[PBE+U] Cr₅O₈Tl (Pmna): cell length a = 6.342 Å, b = 6.551 Å, lattice parameter c = 8.093 Å
[PBEsol] N₈Si₅Zr (R-3m): min. optical phonon freq. at Γ (imag. as negative) = 94.29 cm⁻¹, average ε∞ = 6.544, polarization-averaged long-wavelength refractive index = 2.558